First-principles data

Task: estimate the r2SCAN on HSE06 geometries result for a Cr substitutional on B (Cr<sub>B</sub>) in c-boron nitride (charge -1, spin 2, about Cs symmetry, nucleus: N with 3 B at 1.50 to 1.51 Å and 1 Cr at 1.84 Å, 1.84 Å from the atom with the most spin) (remark: in a test radical the isotropic part was over 25% off the all-electron value).
Answer: ¹⁴N Fermi contact hyperfine constant -2.42 MHz and ¹⁴N dipolar HFCC A<sub>dip</sub> (A∥ = A<sub>iso</sub> + 2A_dip) -0.46 MHz

Q: What does HSE06 give for the Cd-Cd pair (Cd<sub>Ga</sub>–Cd<sub>Ga</sub>) in wurtzite gallium mononitride (charge -1, spin 1/2, about Cs symmetry, nucleus: N with 3 Ga at 1.90 to 1.92 Å and 1 Cd at 2.17 Å, 3.32 Å from the atom with the most spin)?
A: The ¹⁴N Fermi contact hyperfine constant is 8.11 MHz, the ¹⁴N dipolar HFCC A<sub>dip</sub> (A∥ = A<sub>iso</sub> + 2A_dip) is 5.82 MHz, the net spin within the atom's Voronoi cell is 0.110 electrons, the N<sub>s</sub>↑ − N<sub>s</sub>↓ in the atom's PAW sphere is 0.004 electrons and the l = 1 component of the spin population in the atom's PAW sphere is 0.080 electrons.

Q: What does PBEsol on HSE06 geometries give for a Mn substitutional on Al (Mn<sub>Al</sub>) in w-aluminium nitride (charge 0, spin 2, about C3v symmetry, nucleus: N with 1 Mn at 1.91 Å and 3 Al at 1.91 Å, 1.91 Å from the atom with the most spin)?
A: The ¹⁴N Fermi contact hyperfine constant is -2.20 MHz, the ¹⁴N dipolar HFCC A<sub>dip</sub> (A∥ = A<sub>iso</sub> + 2A_dip) is -1.30 MHz, the C<sub>Q</sub>(¹⁴N) is 1.65 MHz and the net spin within the atom's Voronoi cell is 0.002 electrons.